{"compound": "SrHgAsI", "space_group": "R-3m", "method": "vdW-DF3-opt1", "cell volume per atom [A^3/atom]": 32.2}
{"compound": "Cs2TiBr4Cl2", "space_group": "I4/mmm", "method": "LDA", "remark": "doubtful: it includes the strain energy of another functional's geometry", "ΔEf [eV per atom]": -1.91}
{"compound": "Se4O9", "space_group": "R-3", "system": "biaxial ε∥ = -1%, (0001) plane", "method": "vdW-DF3-opt1", "cell volume per atom [A^3/atom]": 12.2}
{"compound": "InGeGaTe3", "space_group": "I4mm", "system": "biaxial ε∥ = -1%, (100) plane", "method": "PBEsol", "remark": "doubtful: the average over energy may be far from the value at the Fermi level itself, and can even change the other way", "N(E) within ~0.2 eV of EF [states/eV per atom]": 0.397}
{"compound": "fluorite-type platinum dialuminide", "space_group": "Fm-3m", "system": "uniaxial [001] strain of -3.6%, laterally clamped", "method": "PET-OMAD-S (machine-learned potential)", "lowest q = 0 optical phonon frequency ν_opt (minus sign if imaginary) [cm-1]": 254.1}
{"compound": "Mg4LaZn3", "space_group": "P4/mmm", "method": "PET-MAD-S 1.6 (machine-learned potential)", "cell volume per atom [A^3/atom]": 22.1}
{"compound": "KAsF4", "space_group": "C2", "system": "biaxial ε∥ = +1.5%, (001) plane", "method": "r2SCAN+D3(BJ)-ATM", "E(ε) − E(0) [meV atom⁻¹]": 0.672, "⟨σ∥⟩ (tension positive) [GPa]": 0.418}
{"compound": "K2NaLiSe2", "space_group": "P-4m2", "method": "PBEsol", "cell volume per atom [A^3/atom]": 26.3}
{"compound": "CaSnP2O8", "space_group": "C2/m", "method": "HSE06", "cell volume per atom [A^3/atom]": 12.8}
{"compound": "Fe2NiZnC", "space_group": "P4/mmm", "method": "HSE06", "theoretical Eg [eV]": 0.00}
{"compound": "PbGe4C", "space_group": "P3m1", "method": "LDA", "remark": "without LO-TO splitting", "ω_max(Γ) [cm-1]": 634}
{"compound": "Sc2YAl2N5", "space_group": "R3m", "method": "PET-OMAD-S (machine-learned potential)", "ΔEf [eV per atom]": -1.63}